Within RPBE//rev-vdW-DF2, HF* → F* + H* on F-precovered Rh(111) (13.9 F atoms/nm²) (periodic surface cell of 1.01 square nanometres) is found to have an apparent activation barrier, referenced to the gas-phase reactant of 3.27 eV and a transition-state energy relative to that on the clean surface, both referenced to the gas phase of 2.50 eV.

the reaction Ru(C6H6)(chd)* → Ru(C6H6)* + chd* on Ru(0001) precovered with 5.0 O per nm² (1.59 nm² cell, chd: 1,3-cyclohexadiene) was studied in optB88-vdW//rev-vdW-DF2 (remark: the same calculation in rev-vdW-DF2 missed its lab check on clean surfaces' barriers; the path may rise further; any barrier to entering the layer is left out; only an estimate, as no saddle converged), where its apparent activation barrier, referenced to the gas-phase reactant equals -0.41 eV.